{"formula": "HgMg₄S₄Te", "sg": "Cm", "xc": "DFT-r2SCAN", "mean Mg-site bond distance (CN = 4) [angstrom]": 2.504}
{"formula": "AgInMgTe₃", "sg": "Cm", "xc": "DFT-r2SCAN", "mean Mg-site bond distance (CN = 4) [angstrom]": 2.796}
{"formula": "Sn2MgO3", "sg": "P21/m", "xc": "r2SCAN+rVV10", "mean Mg-site bond distance (CN = 4) [angstrom]": 1.983}